Simulation summary

Formula & Symmetry & Case & Method & Result \\
\hline
Bi$_{3}$Te$_{4}$ & R-3m, No. 166 & - & PBEsol & E$_{form}$ -0.17 eV per atom \\
ZnGeO$_{3}$ ilmenite & - & - & the RPA on the rivals' mixture (on r2SCAN's orbitals) & RPA energy with respect to decomposition products 10 meV atom⁻¹ \\
Ag$_{2}$Zn(CO$_{3}$)$_{2}$ & R-3, No. 148 & Ga replacing C & r2SCAN, against HSE06's band edges & acceptor charge transition level referenced to the VBM 1.51 eV; energy separation between the deepest defect level and the nearest band edge 1.51 eV \\
ScInS3 & C2/m & - & r2SCAN+rVV10 & E$_{form}$ -1.41 eV per atom \\
Rh2BiSb & P-6m2 & - & PBEsol & G 51 GPa; elastic modulus 137 GPa \\
Ca$_{3}$PtN & Pnma, No. 62 & - & HSE06 & calculated E$_{gap}$ 0.00 eV \\
AgCd$_{2}$AlS$_{4}$(110) surface & Pmn2$_{1}$, No. 31 & against: CdS & band alignment in DD-RSH-CAM (as a correction to r2SCAN) & CBO with respect to CdS (DD-RSH-CAM) 0.41 eV; DD-RSH-CAM E$_{v}$(CdS) − E$_{v}$ 0.10 eV; lowest charge-injection barrier Φ$_{min}$ from CdS at the DD-RSH-CAM level 0.10 eV \\
TiNb7 & I4/mmm & (100) surface & r2SCAN & electron work function 4.59 eV \\